Calculated properties

At the PBEsol+D3 level, AsGeRb (P3m1, trigonal) shows a calculated band-gap energy of 0.25 eV.
According to r2SCAN-L, AlZr2Au3 (P4/mmm) (on the lattice of MgZr2Au3) has a calculated band-gap energy of 0.00 eV.
At the DD-r2SCANH+SOC level, CdHg₂MgTe₄ (Pm, monoclinic) shows a calculated band-gap energy of 1.01 eV.
At the HISS level, Sb₄Se₇Sn (P3̄m1, trigonal) shows a calculated band-gap energy of 0.41 eV.
According to HSE06, HfTiNi2Ge4 (P4mm) has a calculated band-gap energy of 0.00 eV.
According to r2SCAN+D3(BJ), In3GaSe2S2 (R3m) (at 4.5 GPa) has a calculated band-gap energy of 1.24 eV.
At the HSE06 level, BeCdO₂ (I4̄2d, tetragonal) (at 12 GPa) shows a calculated band-gap energy of 3.11 eV.
According to AM05, MoPt₃ (Pmmn, orthorhombic) has a calculated band-gap energy of 0.00 eV.